Task: estimate the HSE06 (relaxed in HSE06) + transition-state theory with r²SCAN prefactors result for missing oxygen atom in a low-density amorphous InGaZnO<sub>4</sub> network of 5.53 g/cm³ (average over samples) (remark: a learned potential made the glass; not checked against measurements).
Answer: log10 of the defect's diffusivity in cm²/s (at 100 °C, Fermi level at the conduction band minimum, with trapping at charge 0) -22.4, log10 of the defect's diffusivity in cm²/s (at 200 °C, Fermi level at the conduction band minimum, with trapping at charge 0) -18.0, log10 of the defect's diffusivity in cm²/s (at 300 °C, Fermi level at the conduction band minimum, with trapping at charge 0) -15.1 and log10 of the defect's diffusivity in cm²/s (at 400 °C, Fermi level at the conduction band minimum, with trapping at charge 0) -13.0